Computed values

We ran PET-OMAD-S (machine-learned potential) on Ba₂Br₂CaClSb (P4/mmm) and found that its formation energy from the elements is -1.82 eV/atom.